Calculated properties

Eu3Ga2P4 in C2/c by r2SCAN meta-GGA → reflectance (450 nm) 36 %, reflectance (550 nm) 33 %, reflectance (633 nm) 30 %, reflectance (650 nm) 29 %
LaZnGeF in No. 129 by r2SCAN meta-GGA → interband ε2 (3 eV) 16, interband ε2 (5 eV) 7.9
La4YAg in No. 123 by r2SCAN meta-GGA → interband ε2 (3 eV) 8.8, interband ε2 (5 eV) 3.5
FeAs2O6 in C2/m by r2SCAN+U → elastic constant (C46) 9.6 GPa
Cs4Ca3InBr12 in No. 229 by HSE06 hybrid DFT → sizes of the largest moments within atomic spheres (In) 0.32 μB
KCaVBr6 in No. 15 by r2SCAN+U+rVV10 shifted to the HSE06 gap → refractive index at long wavelengths 1.79, electronic permittivity 3.21, refractive index at 589 nm 1.84, birefringence at long wavelengths 0.017, birefringence at 589 nm 0.023, Abbe number 18
C9H11NO5S in P21 by r2SCAN+rVV10 → hole mass (normal to the bc plane) 11 m_e, hole mass (along c) 30 m_e, hole mass (along b) 33 m_e
SbAs3 in No. 160 by r2SCAN+rVV10 → interband ε2 (0.5 eV) 54, interband ε2 (0.75 eV) 43, interband ε2 (1 eV) 35, interband ε2 (1.25 eV) 33, interband ε2 (1.5 eV) 32, interband ε2 (2 eV) 31
KAg2AsSe3S in No. 8 by r2SCAN+rVV10 → field gradient Vzz (K) 1.00 ×10²¹ V/m², field gradient's asymmetry (K) 0.13, quadrupole coupling size (K) 1.46 MHz, highest NQR line (K) 0.731 MHz, field gradient Vzz (Ag) 8.72 ×10²¹ V/m², field gradient's asymmetry (Ag) 0.16
Mg6Au5In in No. 71 by r2SCAN meta-GGA → mean Bader basin volume (Mg) 5.9 Å³, mean Bader basin volume (Au) 31.1 Å³, mean Bader basin volume (In) 27.2 Å³
SrYbI4 in P2/m by r2SCAN+rVV10 → electron effective mass 0.56 m_e
Hf2RuGa3 in P63/mmc by r2SCAN meta-GGA → shear modulus 90.9 GPa, Young's modulus 229 GPa, Poisson ratio 0.26, density 11.3 g/cm³, hydrostatic bulk modulus 160 GPa, universal anisotropy index 0.22
Sr2Zn4GeSi3 in No. 115 by r2SCAN meta-GGA → nearest neighbours (Zn–Si) 2.44 Å, nearest neighbours (Zn–Ge) 2.57 Å, nearest neighbours (Sr–Si) 3.27 Å
ScWFe4 in F-43m by r2SCAN + SOC → orbital moments (spins along a, Sc) -0.015 μB, orbital moments (spins along a, W) 0.091 μB, orbital moments (spins along a, Fe) 0.057 μB
Na6InSn2 in No. 166 by r2SCAN meta-GGA → electrons per atom (filled shells, In 5s) 1.3, band centre from the Fermi level (filled shells, In 5s) -5.74 eV, electrons per atom (filled shells, In 5p) 2.5, band centre from the Fermi level (filled shells, In 5p) -2.09 eV, electrons per atom (filled shells, Sn 5s) 1.6, band centre from the Fermi level (filled shells, Sn 5s) -6.92 eV
BaCaAu2Ga2 in No. 164 by r2SCAN meta-GGA → nearest neighbours (Au–Ga) 2.66 Å, nearest neighbours (Ca–Au) 3.11 Å, nearest neighbours (Ba–Ga) 3.60 Å